DFT results

rhombohedral ordered Cd0.75Hg0.25Te [#160]
functional: r2SCAN
lowest optical phonon frequency at Γ (imaginary shown as negative): 19.65 cm-1
phonon thermal conductivity perpendicular to the c-axis at 300 K: 1.986 W m-1 K-1

triclinic MgP4O8 [#2]
functional: HSE06
lowest optical phonon frequency at Γ (imaginary shown as negative): -513.5 cm-1